| formula | symmetry | system | method | volume per atom [Å³/atom] |
|---|---|---|---|---|
| CoPdGe2 | Pmn2_1 | +1.5% uniaxial strain parallel to [100] | PET-MAD-S 1.6 (machine-learned potential) | 14.6 |
| TaW5 | Cmmm | at 3 GPa | DFT (PBE) | 16.3 |
| RhCo | R-3m | - | CHGNet 0.3.0 (machine-learned potential) | 12.7 |
| Cs2LiInCl4 | P4mm | - | PET-OMat-S (machine-learned potential) | 37.4 |
| Pb3SnO | Pm-3m | - | WC | 25.4 |
| RuCu9Al2 | P-3m1 | at 7.5 GPa | r2SCAN meta-GGA | 11.6 |
| ordered WSe1.25Te0.75 | Cm | +2.4% (100) biaxial strain | SevenNet-0+D3(BJ) (machine-learned potential) | 22.7 |
| ordered W0.375Mo0.625N | P3m1 | at 2 GPa | r2SCAN meta-GGA | 10.0 |